DFT results

| crystal | symmetry | system | functional | remark | result |
|---|---|---|---|---|---|
| RaPdO2 | Cmcm | O-site N (N_O), 1 in 16 | r2SCAN+D3(BJ) | - | total magnetic moment per cell 1 μ_B; maximum local spin moment 0.555 μ_B |
| Cd4HgS4Se(010) | Imm2 | 8.3 Å film | DFT (PBEsol) | - | surface energy 0.36 J/m² |
| CaAg2S2(10-11) | P-3m1 | 9.5 Å film | DFT-LDA | - | VBM depth below vacuum 4.95 eV |
| GeSiO4(001) | P-421m | 11.2 Å film | r2SCAN meta-GGA | - | VBM depth below vacuum 6.69 eV |
| MgHfRh4Zn2 | P4/mmm | - | DFT (PBEsol) | - | density of states N(E) averaged over approximately E_F ± 0.4 eV 0.411 states/eV per atom |
| LaRhIn2 | Cmcm | (001) surface, 7.9 Å film | r2SCAN meta-GGA | - | mean nearest-neighbour (NN) spacing 2.705 Å; slab thickness d between the centres of the outermost atoms 6.920 Å; smallest interatomic separation 2.630 Å |
| TaCoCuAl | F-43m | - | OFR2 | doubtful: the gap is so narrow that the bands may be crossed or inverted | theoretical smallest valence-to-conduction band gap at the same k-point 0.716 eV |
| Ge5Si7 | Pm | - | r2SCANh | - | theoretical largest energy gap near the Fermi level 1.008 eV; theoretical energy separation between the highest filled and lowest empty states 1.008 eV |